Simulation summary

Mg₂Si₂As₃P (space group C2); PET-OMat-S (machine-learned potential); E_form -0.3 eV per atom
HfFeGe (space group P-62m); SevenNet-0 (machine-learned potential); E_form -0.6 eV per atom
Al2GaBNP3 (space group Amm2); PBE (remark: doubtful: it includes the strain energy of another functional's geometry); E_form -0.5 eV per atom
GaAlO3 (space group R3c); PBEsol; E_form -2.5 eV per atom
hexagonal GaTe (space group P63/mmc), sheet, 1 layer; PBE+D3(BJ); E_form -0.2 eV per atom
TiCrC₂ (space group R-3m); r2SCAN+rVV10 (remark: doubtful: it includes the strain energy of another functional's geometry); E_form -0.4 eV per atom
GeSiC (space group Imm2); PBEsol; E_form 0.4 eV per atom
CsCl-type AlNi; PET-OMat-S (machine-learned potential); E_form -0.7 eV per atom; vs experiment: formation enthalpy = -120 kJ/mol (B2)
ZnCdGeSiO₆ (space group R3); MACE-MPA-0 (machine-learned potential); E_form -1.9 eV per atom
Na2TaNbO6 (space group Fm-3m); MACE-MPA-0+D3(BJ) (machine-learned potential); E_form -2.7 eV per atom
CsRbPdCl₆ (space group F-43m); PBEsol; E_form -1.3 eV per atom
Mg4CdHgZn2S8 (space group Cm); PBEsol; E_form -1.0 eV per atom